DFT results

Calculations on S on O's site next to interstitial F in monoclinic HfO2 (P21/c) with HSE (remark: S_O–F_i(+6) can rearrange into a lower defect; S_O–F_i(+6) may not be converged; S_O–F_i can rearrange into a lower defect; the host may rearrange around S_O(+6); S_O(+6) may not be converged; the host may rearrange around F_i(0); F_i can rearrange into a lower defect) yield a pair binding energy (S_O[6+] + Fᵢ[0] ⇌ (S_O-Fᵢ)[6+], > 0 is attractive) of 1.97 eV.